At the r²SCAN level, MgAg$_4$As$_2$ (space group R$\bar{3}$m) shows a NN Ag–As separation of 2.71 Å and a NN Mg–As separation of 2.97 Å.
According to r²SCAN+SOC, C$_{12}$H$_{14}$Cl$_2$O$_4$ (space group C2/c) has a spin splitting of the valence band of 0.00 meV, a VB spin-splitting coefficient α of 0.00 eV Å, a conduction band spin-splitting energy of 0.00 meV and a linear spin-splitting coefficient of the conduction band of 0.00 eV Å.
According to r²SCAN, RbPtPb (space group C2/m) has a ΔE$_f$ of -0.3 eV per atom.
At the HSE06 level, K3Mg2HgF9 (space group P-3m1) shows a theoretical minimum direct band gap of 5.62 eV, a theoretical band-gap energy (incl. SOC) of 5.43 eV and a theoretical minimum direct band gap with spin-orbit coupling of 5.49 eV.
According to r²SCAN, Li$_2$MgHfSe$_4$ (space group P2/m) has an electron density-of-states effective mass of 1.1 m₀, a 300 K effective density of conduction-band states N$_C$ of 2.9e+19 per cm³, a splitting between the lowest and second-lowest conduction bands of 1.55 eV, a hole effective mass m$_p$* of 0.79 m₀, a hole DOS mass m$_{dh}$ of 1.7 m₀ and an effective DOS N$_v$ (T = 300 K) of 5.4e+19 per cm³.
At the r²SCAN level, BiPtF7 (space group P21/c) shows a Bi 6s PDOS per atom integrated over occupied states of 1.9, an occupied Bi 6s band center relative to the valence band maximum of -7.61 eV, a Bi 6p PDOS per atom integrated over occupied states of 0.9, an occupied Bi 6p band center relative to the valence band maximum of -4.94 eV, a Pt 5d PDOS per atom integrated over occupied states of 7.4 and an occupied Pt 5d band center relative to the valence band maximum of -3.08 eV.
At the r²SCAN level, V$_3$Fe (space group Fm$\bar{3}$m) shows an absorptive part of the interband relative permittivity at 0.5 eV of 63, an absorptive part of the interband relative permittivity at 0.75 eV of 57, an absorptive part of the interband relative permittivity at 1 eV of 51, an absorptive part of the interband relative permittivity at 1.25 eV of 46, an absorptive part of the interband relative permittivity at 1.5 eV of 41 and an absorptive part of the interband relative permittivity at 2 eV of 34.
According to r²SCAN+SOC, Cs$_2$CaTa$_6$Cl$_{18}$ (space group R$\bar{3}$) has a r2SCAN E$_g$ w/ SOC of 1.42 eV.